DFT results

The (010) surface of NaNiO2 (P21/c) (6.0 Å film) was studied in HSE06 (remark: doubtful: it includes the strain energy of another functional's geometry), where its surface energy per unit area equals 1.2 J m⁻². The (110) surface of Pd2ZnIn (Fm-3m) (4.4 Å film) was studied in LDA, where its surface energy per unit area equals 1.3 J m⁻². The (110) surface of BaY2Ag3 (P4/mmm) (5.2 Å film) was studied in LDA (remark: doubtful: it includes the strain energy of another functional's geometry), where its surface energy per unit area equals 1.0 J m⁻². the orthorhombic Ni₅Si₂ (110) surface (Cccm) (10.0-Å-thick slab) was studied in PBEsol, where its surface energy per unit area equals 2.1 J m⁻². Within PBEsol, the trigonal In₃Cu₂Co₂Sb₃ (112̄0) surface (P3m1) (4.1-Å-thick slab) is found to have a surface energy per unit area of 0.8 J m⁻². Within HSE06, the tetragonal Rb₂CaCl₂I₂ (100) surface (I4/mmm) (8.0-Å-thick slab) is found to have a surface energy per unit area of 0.2 J m⁻². the hexagonal YHfPt₄Ga₂ (112̄0) surface (P6̄m2) (6.4-Å-thick slab) was studied in HSE06 (remark: doubtful: it includes the strain energy of another functional's geometry), where its surface energy per unit area equals 1.6 J m⁻². Within r2SCAN, the trigonal Ir₂In₃ (0001) surface (P3̄m1) (5.5-Å-thick slab) is found to have a surface energy per unit area of 1.2 J m⁻². The (100) surface of Pd5Cu2Sb (I4/mmm) (10.1 Å film) was studied in r2SCAN, where its surface energy per unit area equals 1.5 J m⁻². Within HSE06, the monoclinic NaAuSe₂ (100) surface (P2₁/c) (13.6-Å-thick slab) is found to have a surface energy per unit area of 0.3 J m⁻². Within PET-OMAD-S (machine-learned potential), the monoclinic InAl₃AsSb₃ (010) surface (Cm) (10.8-Å-thick slab) is found to have a surface energy per unit area of 0.5 J m⁻². the rhombohedral ordered Ga₀.₄Al₀.₆ (101̄1) surface (R3̄m) (10.0-Å-thick slab) was studied in r2SCAN, where its surface energy per unit area equals 0.7 J m⁻². Within PBEsol, the tetragonal Y₂RhSi₂ (100) surface (P4/mbm) (13.0-Å-thick slab) is found to have a surface energy per unit area of 1.7 J m⁻². The (11-20) surface of CaPdAgZn (R3m) (8.8 Å film) was studied in PET-OMAD-S (machine-learned potential), where its surface energy per unit area equals 1.0 J m⁻². Within r2SCAN, the trigonal CaAg₂Se₂ (112̄0) surface (P3̄m1) (8.6-Å-thick slab) is found to have a surface energy per unit area of 0.6 J m⁻². Within r2SCAN, the orthorhombic YScPd (001) surface (Pnma) (16.6-Å-thick slab) is found to have a surface energy per unit area of 1.2 J m⁻². The (001) surface of Pt4Cu5Al (P-1) (11.5 Å film) was studied in r2SCAN, where its surface energy per unit area equals 1.9 J m⁻². the monoclinic K₂BaCd₂Te₄ (010) surface (C2/m) (4.6-Å-thick slab) was studied in SevenNet-0 (machine-learned potential), where its surface energy per unit area equals 0.2 J m⁻². The (010) surface of Sr6GeN2 (C2/m) (10.5 Å film) was studied in HSE12s (remark: doubtful: it includes the strain energy of another functional's geometry), where its surface energy per unit area equals 0.4 J m⁻². Within LDA, the tetragonal Ti₃Ta₂Ru₄Co (110) surface (P4mm) (4.3-Å-thick slab) (remark: doubtful: it includes the strain energy of another functional's geometry) is found to have a surface energy per unit area of 2.6 J m⁻². The (10-10) surface of Cs2BiF6 (P-3m1) (22.4 Å film) was studied in PET-MAD-S 1.6 (machine-learned potential), where its surface energy per unit area equals 0.2 J m⁻². Within HSE12s, the tetragonal Ba₂CaCu₂ZnO₆ (101) surface (P4/mmm) (11.0-Å-thick slab) (remark: doubtful: it includes the strain energy of another functional's geometry) is found to have a surface energy per unit area of 0.6 J m⁻². the tetragonal Rb₂CoF₄ (001) surface (I4/mmm) (20.5-Å-thick slab) was studied in MACE-MPA-0 (machine-learned potential), where its surface energy per unit area equals 0.1 J m⁻². the tetragonal TiFePt₂ (100) surface (I4/mmm) (5.8-Å-thick slab) was studied in PET-OMat-S (machine-learned potential), where its surface energy per unit area equals 2.2 J m⁻². the orthorhombic HfW₂RuO₈ (010) surface (Cmm2) (6.9-Å-thick slab) was studied in r2SCAN, where its surface energy per unit area equals 1.2 J m⁻². Within r2SCAN, the (001) surface of CdAs2 (P21/c) (4.1 Å film) is found to have a surface energy per unit area of 0.4 J m⁻². The (100) surface of SrAgGe3 (I4mm) (9.1 Å film) was studied in PBEsol+D3(BJ) (remark: doubtful: it includes the strain energy of another functional's geometry), where its surface energy per unit area equals 1.0 J m⁻². The (110) surface of OsRuP4 (P2/m) (10.1 Å film) was studied in vdW-DF-cx (remark: doubtful: it includes the strain energy of another functional's geometry), where its surface energy per unit area equals 2.0 J m⁻². Within PBEsol, the (010) surface of CeIrSb (Pnma) (4.5 Å film) is found to have a surface energy per unit area of 1.1 J m⁻². Within HSE06, the (11-20) surface of Sr2AgO2Br (R-3m) (4.0 Å film) is found to have a surface energy per unit area of 0.5 J m⁻². Within r2SCAN, the tetragonal Pt₄Ni₃Ga (100) surface (I4/mmm) (3.8-Å-thick slab) is found to have a surface energy per unit area of 2.0 J m⁻². The (100) surface of FePt4Pd4 (I4/mmm) (8.2 Å film) was studied in EAM (force field), where its surface energy per unit area equals 2.3 J m⁻².